Simulation summary

compound, case, functional, specific surface energy [J/m²]
corundum-type In2O3(11-20), 5.5 Å thin film, r²SCAN, 1.5